Computed values

clean ruthenium (0001) surface, reaction HfCp(OMe)3 → C8H13HfO3* + H* (by C-H scission; HfCp(OMe)3 = (cyclopentadienyl)trimethoxohafnium) at a full inhibitor layer of aniline (bound by aniline → C6H6N* + ½ H2; 1.9 per nm²), surface cell area 1.57 nm² by r2SCAN+rVV10 => Bader charge of the reacting Ru atom at the transition state 0.07 e, Bader charge of the reacting C atom at the transition state -0.32 e, Bader charge of the reacting H atom at the transition state -0.02 e